Simulation summary

Crystal	Space group	Functional	Heat of formation [eV per atom]
Cs3Ru4P5	C2/m	r²SCAN+rVV10	-0.67